Computed values

DD-PBE0 on HSE06 geometries gives Al on a lattice site next to Zn on a lattice site in diamond cubic silicon (charge 0, spin 1/2, about Cs symmetry, nucleus: Si with 4 Si at 2.36 to 2.37 Å, 3.82 Å from the atom with the most spin, mean of 2 alike) (remark: the cell is far too small for this state) a spin density integrated over the atom's Voronoi cell of 0.016 electrons.